Computed values

Compound  Space group  Case  Method  Density of states within about 0.4 eV of the Fermi energy [states/eV per atom]
Ti4BTe2  I4/m, no. 87  neutral vacant Te site (Va_Te), 28-site supercell  HSE  0.538